Simulation summary

r2SCAN meta-GGA gives CdMgSSe in R3m, #160 (+1.5% biaxial strain in the (0001) plane, other dimensions held) a lowest optical phonon at the zone centre (negative if imaginary) of 33.22 cm⁻¹, a mean electronic relative permittivity of 4.927 and a long-wavelength refractive index (mean over directions) of 2.220.